Sn$_4$S$_7$Se (space group R3m) (at a pressure of 3 GPa) was studied in DFT (r2SCAN), where its lowest q = 0 optical phonon frequency ν$_{opt}$ (minus sign if imaginary) equals 60.19 cm-1, its direction-averaged lattice contribution to the thermal conductivity at 300 K equals 7.114 W m-1 K-1, its phonon thermal conductivity κ$_{ph}$ in the plane normal to c at 300 K equals 6.930 W m-1 K-1, its c-axis phonon thermal conductivity κ$_{ph}$ at T = 300 K equals 7.482 W m-1 K-1 and its average lattice thermal conductivity of the isotopically pure crystal at 300 K equals 7.255 W m-1 K-1.